DFT results

tetragonal CsAgCl2
functional: mBEEF
remark: doubtful: it includes the strain energy of another functional's geometry
formation energy from the elements: -1.47 eV per atom

Ga2Al3BSb5As [Cm]
functional: r2SCAN
formation energy from the elements: -0.10 eV per atom

BaZrP2 (11-20) [R-3m], t_film = 3.9 Å
functional: vdW-DF-cx
E_vac − E_VBM: 3.62 eV

Ca2LaN2 (11-20) [R-3m], t_film = 3.7 Å
functional: HISS
vacuum work function: 1.80 eV

Zr3SnS8 [Cm]
functional: rev-vdW-DF2
energy of mixing ΔE_mix (reference states: SnS2 and ZrS2, both in space group P63mc): 34.20 meV atom⁻¹

Ti2Se3 [P21/m], neutral Ti interstitial, 30-atom cell, Se-rich
functional: mBEEF
remark: doubtful: it includes the strain energy of another functional's geometry
defect formation enthalpy ΔHf: 2.61 eV

Co4Al3Ge [Pmmm], Co-site Rh (Rh_Co) (next to 8 Al), sublattice concentration 1/16
functional: PBEsol
substitution energy E_sub: -0.72 eV

Ba2PdAu6Si [R-3m]
functional: r²SCAN+SOC
density of states within about 0.2 eV of the Fermi energy: 0.381 states/eV per atom

MoSi2-type Cr2Al, Al-site Ir (Ir_Al), sublattice concentration 1/9
functional: r2SCAN
substitution energy E_sub: 0.31 eV

SrCuTeO6 [P312], neutral vacancy on the O sublattice (V_O), 27-atom supercell
functional: HSE06
density of states within about 0.4 eV of the Fermi energy: 0.003 states/eV per atom
total spin magnetic moment of the cell: 3 μ_B
maximum site-projected spin moment: 1.093 μ_B

PdCuGaO4 [Imma]
functional: HSE06
calculated max. energy gap near EF: 0.983 eV
calculated HOMO-LUMO energy gap ΔEHL: 0.983 eV

Cu2InO4 [I4_1/a], neutral vacancy on the In sublattice (V_In), 28-atom supercell
functional: PBEsol+DMFT
largest paramagnetic-state d-shell local moment at long times: 0.114 μ_B
maximum equal-time d-shell moment: 0.838 μ_B